{"formula": "Pb3ZnSTe2Se", "sg": "Pm", "case": "+2.4% uniaxial strain along [001]", "xc": "HSE03", "calculated band gap [eV]": 1.11}
{"formula": "CuAu-I ordered In0.5Ga0.5As", "sg": "P-4m2", "xc": "r2SCAN", "mean lattice thermal conductivity at 300 K [W/(m K)]": 21.70, "lattice thermal conductivity across the c axis at 300 K [W/(m K)]": 22.32, "lattice thermal conductivity along the c axis at 300 K [W/(m K)]": 20.48, "mean lattice thermal conductivity at 300 K with a single isotope of each element [W/(m K)]": 21.83, "measured": "In0.5Ga0.5As (alloy, F-43m): thermal conductivity = 0.05 W/(cm K) (polycrystal, lattice part, minimum of the alloy series)"}